Calculated properties

* LiNbO3 (R3c), LiNbO3-type structure, in tension along [10-10], other stresses relaxed: r2SCAN distance between the Li-O neighbours that the load stretches most (at 0% tensile strain) 2.049 Å, distance between the Li-O neighbours that the load stretches most (at 1% tensile strain) 2.068 Å, distance between the Li-O neighbours that the load stretches most (at 2.5% tensile strain) 2.099 Å, distance between the Li-O neighbours that the load stretches most (at 5% tensile strain) 2.160 Å, distance between the Li-O neighbours that the load stretches most (at 7.5% tensile strain) 2.240 Å, distance between the Li-O neighbours that the load stretches most (at 8.8% tensile strain) 2.346 Å
* gaseous SnCl2(NEt2), name: dichloro(diethylamido)tin: ωB97X-D3(BJ) highest Hirshfeld spin population on one Cl atom 0.03, Hirshfeld spin population on the diethylamido ligand 0.96
* reaction Rh(hfac)(CO)2* + O* → Rh(hfac)(CO)* + CO2* on Rh(211), hfac: hexafluoroacetylacetonate: optB88-vdW//rev-vdW-DF2 (remark: this method puts whole depositions too far uphill) reaction energy (each species adsorbed separately) 0.23 eV
* amorphous SiO2 slab with an areal density of 4.1 OH per nm², etch step (*O)3Si(OH) + HF(g) + NH3(g) → (*O)3SiF + H2O(g) + NH3(g) (HF replacing OH, with NH3 as the proton's relay), Si site with initial Si–O bond lengths of 1.59, 1.61, 1.64 and 1.65 Å, cell area 1.45 nm²: r²SCAN+rVV10 (remark: one patch of a glass that a learned potential made; one site of one small amorphous model; the surface is metastable, as it has a lower form) length of the new Si-F bond in the product 1.58 Å
* Si4O5N2/Si(001), N atom (bonded to 3 Si at 1.70 to 1.73 Å; 6.1 Å from the defect's centre; 1.9 Å into the amorphous Si4O5N2 from the interface) at a Si vacancy (charge -1; spin moment 1 μB; 1.8 Å into the Si from the interface) in a stack: PBEsol ΔSCF on HSE06 geometries (remark: atoms' shifts narrowly missed their lab check; one small model of the interface) initial-state part of the N 1s shift (relative to the mean line inside the amorphous Si4O5N2 without the defect) -0.66 eV, final-state (screening) part of the N 1s shift (relative to the mean line inside the amorphous Si4O5N2 without the defect) -0.28 eV
* CCHCHCC(CHC)CHO adsorbed on Ru(10-15): RPBE//rev-vdW-DF2 (remark: the same calculation in rev-vdW-DF2 missed its lab check) formation energy (against CH4(g), H2O(g) and H2(g)) 10.87 eV
* a-GaZnO (Ga:Zn = 1:2), O atom (bonded to 1 Ga and 2 Zn; 2.79 Å from the defect) at an O vacancy holding one H (charge -1; as H on metal; the missing O was bonded to 2 Ga and 1 Zn; nearest metals Ga at 1.6 Å, Ga at 1.7 Å, Zn at 2.1 Å, Zn at 2.6 Å and Zn at 3.5 Å): HSE06 on r²SCAN geometries (remark: such values missed their lab check; a learned potential made the glass; metals trap two of the electrons, and in HSE06 such forms are almost never as stable as charge +1) quadrupole coupling C_Q of ¹⁷O 4.89 MHz
* intergranular diffusion of S along the Σ9 (221)[1-10] symmetric tilt boundary in fcc Ag: RPBE (remark: the same calculation in r2SCAN missed its lab check) activation energy including any defect formation (along [1-10]) 0.40 eV, activation energy including any defect formation (along [11-4]) 0.74 eV
* clean Si(100)-p(2×2) with buckled dimers, F atom (bonded to C; one of 6 alike) of intact adsorbed hexafluorobutadiene, adsorbate coverage of 0.85 per nm²: HSE06 ΔSCF on r²SCAN+rVV10 geometries (remark: not checked against measurements) core-level F 1s binding-energy shift (relative to F bonded to C in gaseous C4F6, 1.31 Å from its heavy neighbour) -3.79 eV
* amorphous In2O3, In atom (bonded to 5 O; 3.58 Å from the defect) at an O vacancy holding two H (charge +2; as one H on metal and a hydroxyl; the missing O was bonded to 4 In; nearest metals In at 2.1 Å, In at 2.5 Å, In at 2.8 Å, In at 2.9 Å and In at 3.5 Å): HSE06 on r²SCAN geometries (remark: such values missed their lab check, which had only other elements; a learned potential made the glass; the sign means little, as η is near 1) quadrupole coupling C_Q of ¹¹⁵In 173 MHz
* aqueous [Ag(C5H7O2)(H2O)], linear, singlet, ligand bound by 1 C; ligand, in any protonation state: acetylacetonate: ωB97M-V/SMD//B3LYP-D4 with no outer waters intrinsic atomic orbital charge on Ag 0.72 e, intrinsic atomic orbital charge on the acetylacetonate ligand -0.82 e, intrinsic atomic orbital charge on the water ligand 0.10 e, intrinsic atomic orbital charge on the most positive H 0.437 e
* Si–H bond scission by H3PO4(aq) in the SiH(SiH3)2–H cluster model of Si, direct reaction in 1 M etchant without forming an adduct, 3 extra explicit solvent waters: LC-ωPBE-D3(BJ)/SMD//B3LYP-D4 (remark: this method missed its lab check) Gibbs energy of the reactant complex relative to the separated reactants (25 °C) 29.8 kJ/mol, Gibbs energy of the transition state relative to the separated reactants (Si-O forms, Si-H breaks and 2 H transfers, 25 °C) 110.5 kJ/mol, Gibbs energy of the product complex relative to the separated reactants (25 °C) -22.0 kJ/mol
* free pair of neutral iridium and mercury atoms, lowest-energy state found, separate α and β spatial orbitals: scalar-relativistic r²SCAN net number of unpaired spins (0.5 Å apart) 1, net number of unpaired spins (0.6 Å apart) 1, net number of unpaired spins (0.7 Å apart) 1, net number of unpaired spins (0.8 Å apart) 1, net number of unpaired spins (0.9 Å apart) 1, net number of unpaired spins (1 Å apart) 1
* bcc rubidium, crystal structure from r2SCAN: LAK + Boltzmann transport with a constant relaxation time (remark: the same calculation in r2SCAN missed its lab check on Hall coefficients for a constant mean free path) ordinary weak-field Hall coefficient at 295 K (negative if electron-like) -5.91 ×10⁻¹⁰ m³/C
* melt-quenched amorphous InGaZnO4 (quench rate 3 K/ps), Zn atom (bonded to 6 O at 2.04 to 2.46 Å), quenched structure 8, no defects: r2SCAN (remark: such values missed their lab check; a learned potential made the glass) quadrupole coupling C_Q of ⁶⁷Zn -12.9 MHz, field-gradient asymmetry η 0.87
* amorphous HfO2 with 6.7 OH per nm², reaction O-H* + HfCl4 → O-HfCl3* + HCl, 1.19 nm² cell, gas at 10 Pa: transition-state theory on HSE06-D3(BJ)//r²SCAN+rVV10 (remark: r2SCAN+rVV10 missed its lab check on sticking probabilities; one patch of a glass that a learned potential made) log10 of the net rate per site in s⁻¹, ignoring competing reactions (150 °C) -1.3, log10 of the net rate per site in s⁻¹, ignoring competing reactions (250 °C) 1.3, log10 of the net rate per site in s⁻¹, ignoring competing reactions (350 °C) 3.1, log10 of the net rate per site in s⁻¹, ignoring competing reactions (450 °C) 3.9